DFT results

lone Au adatom on biaxially stretched graphene (3% tensile strain) by transition-state theory on rev-vdW-DF2 with r2SCAN+rVV10's prefactor (remark: the same calculation in r2SCAN+rVV10 missed its lab check on barriers; only a scale, as the barrier is under 3 kT) => Γ_hop per path in the easiest direction at 25 °C 1.4e+11 s⁻¹, Γ_hop per path in the easiest direction at 100 °C 1.8e+11 s⁻¹, Γ_hop per path in the easiest direction at 250 °C 2.6e+11 s⁻¹, Γ_hop per path in the easiest direction at 400 °C 3.1e+11 s⁻¹
single Ga adatom on the Hf(0001) surface by transition-state theory on PBEsol (remark: the same calculation in r2SCAN+rVV10 missed its lab check on barriers) => Γ_hop per path in the easiest direction at 25 °C 2.1e+08 s⁻¹, Γ_hop per path in the easiest direction at 100 °C 1.5e+09 s⁻¹, Γ_hop per path in the easiest direction at 250 °C 1.4e+10 s⁻¹, Γ_hop per path in the easiest direction at 400 °C 4.8e+10 s⁻¹
single Au adatom on Pt(111) with both in-plane lattice constants reduced by 3% by transition-state theory on r2SCAN+rVV10 (remark: not checked against measurements; the adatom is partly embedded, or the surface buckles under it; probably depends on the cell's size; the program warned about an electronic state; the prefactor is assumed, and may be tenfold off) => Γ_hop per path in the easiest direction at 25 °C 1.8e+10 s⁻¹, Γ_hop per path in the easiest direction at 100 °C 7.3e+10 s⁻¹, Γ_hop per path in the easiest direction at 250 °C 3.9e+11 s⁻¹
single Cl atom adsorbed on monolayer 1T-HfS2 by transition-state theory on rev-vdW-DF2 (remark: the same calculation in r2SCAN+rVV10 missed its lab check on barriers; the prefactor is assumed, and may be tenfold off) => Γ_hop per path in the easiest direction at 25 °C 2.1e+07 s⁻¹, Γ_hop per path in the easiest direction at 100 °C 3.3e+08 s⁻¹, Γ_hop per path in the easiest direction at 250 °C 8.2e+09 s⁻¹, Γ_hop per path in the easiest direction at 400 °C 5.3e+10 s⁻¹
individual Ni adatom on Al(111) at +1.5% (tensile) in-plane biaxial strain by transition-state theory on PBEsol with r2SCAN+rVV10's prefactor (remark: not checked against measurements) => Γ_hop per path in the easiest direction at 25 °C 2.4e+10 s⁻¹, Γ_hop per path in the easiest direction at 100 °C 6.4e+10 s⁻¹
one adsorbed Zr atom on the bare (110) surface of RuAl by transition-state theory on rev-vdW-DF2 (remark: the same calculation in r2SCAN+rVV10 missed its lab check on barriers) => Γ_hop per path in the easiest direction at 25 °C 8.2e-08 s⁻¹, Γ_hop per path in the easiest direction at 100 °C 0.00086 s⁻¹, Γ_hop per path in the easiest direction at 250 °C 33 s⁻¹, Γ_hop per path in the easiest direction at 400 °C 12000 s⁻¹
isolated W atom adsorbed on 1L-WSe2 at +1.5% biaxial strain by transition-state theory on PBEsol with r2SCAN+rVV10's prefactor (remark: the same calculation in r2SCAN+rVV10 missed its lab check on barriers; a closer site of lower spin may have been missed; the adatom is metastable, as it's lower once it enters or rearranges the surface) => Γ_hop per path in the easiest direction at 25 °C 12000 s⁻¹, Γ_hop per path in the easiest direction at 100 °C 640000 s⁻¹, Γ_hop per path in the easiest direction at 250 °C 6.1e+07 s⁻¹, Γ_hop per path in the easiest direction at 400 °C 7.6e+08 s⁻¹
individual cobalt adatom on a two-monolayer pseudomorphic palladium film on Ru(0001) by transition-state theory on r2SCAN+rVV10 (remark: not checked against measurements; the added element's arrangement is assumed; only a scale, as the barrier is under 3 kT) => Γ_hop per path in the easiest direction at 250 °C 1e+11 s⁻¹, Γ_hop per path in the easiest direction at 400 °C 1.9e+11 s⁻¹
individual Ti adatom on Co(0001) at +3% (tensile) in-plane biaxial strain by transition-state theory on RPBE (remark: not checked against measurements) => Γ_hop per path in the easiest direction at 25 °C 1.5e+09 s⁻¹, Γ_hop per path in the easiest direction at 100 °C 7.4e+09 s⁻¹, Γ_hop per path in the easiest direction at 250 °C 4.5e+10 s⁻¹, Γ_hop per path in the easiest direction at 400 °C 1.2e+11 s⁻¹
single Os adatom on the W(110) surface by transition-state theory on r2SCAN+rVV10 (remark: this method missed its lab check on barriers) => Γ_hop per path in the easiest direction at 25 °C 2.6e-06 s⁻¹, Γ_hop per path in the easiest direction at 100 °C 0.0093 s⁻¹, Γ_hop per path in the easiest direction at 250 °C 110 s⁻¹, Γ_hop per path in the easiest direction at 400 °C 19000 s⁻¹
a single Ga adatom on Au(111) by transition-state theory on PBEsol with r2SCAN+rVV10's prefactor (remark: the same calculation in r2SCAN+rVV10 missed its lab check on barriers) => Γ_hop per path in the easiest direction at 25 °C 3.8e+10 s⁻¹, Γ_hop per path in the easiest direction at 100 °C 8.2e+10 s⁻¹
individual sodium atom on otherwise adsorbate-free W2N(001) with a tetragonal β-Mo2N-type lattice by transition-state theory on RPBE with rev-vdW-DF2's prefactor (remark: the same calculation in r2SCAN+rVV10 missed its lab check on barriers; the surface is metastable, as it has a lower form) => Γ_hop per path in the easiest direction at 25 °C 1.2e+10 s⁻¹, Γ_hop per path in the easiest direction at 100 °C 3.5e+10 s⁻¹
individual Pt adatom on Ta(110) at +1.5% (tensile) in-plane biaxial strain by transition-state theory on r2SCAN+rVV10 (remark: not checked against measurements) => Γ_hop per path in the easiest direction at 25 °C 2.7 s⁻¹, Γ_hop per path in the easiest direction at 100 °C 570 s⁻¹, Γ_hop per path in the easiest direction at 250 °C 260000 s⁻¹, Γ_hop per path in the easiest direction at 400 °C 7.6e+06 s⁻¹
single Ti adatom on the Nb(110) surface by transition-state theory on PBEsol with r2SCAN+rVV10's prefactor (remark: the same calculation in r2SCAN+rVV10 missed its lab check on barriers; functionals disagree on its spin) => Γ_hop per path in the easiest direction at 25 °C 1.1e+09 s⁻¹, Γ_hop per path in the easiest direction at 100 °C 4.7e+09 s⁻¹, Γ_hop per path in the easiest direction at 250 °C 2.6e+10 s⁻¹, Γ_hop per path in the easiest direction at 400 °C 6.9e+10 s⁻¹
a single In adatom on Os(0001) by transition-state theory on PBEsol with r2SCAN+rVV10's prefactor (remark: the same calculation in r2SCAN+rVV10 missed its lab check on barriers) => Γ_hop per path in the easiest direction at 25 °C 4e+10 s⁻¹
a single Al adatom on Ir(110) by transition-state theory on RPBE with PBEsol's prefactor (remark: the same calculation in r2SCAN+rVV10 missed its lab check on barriers) => Γ_hop per path in the easiest direction at 25 °C 4.5e+07 s⁻¹, Γ_hop per path in the easiest direction at 100 °C 4.2e+08 s⁻¹, Γ_hop per path in the easiest direction at 250 °C 5.2e+09 s⁻¹, Γ_hop per path in the easiest direction at 400 °C 2.1e+10 s⁻¹